{"compound": "Pt₂NiY₃", "space_group": "P2₁/m", "method": "r²SCAN", "enthalpy of formation [eV per atom]": -1.03}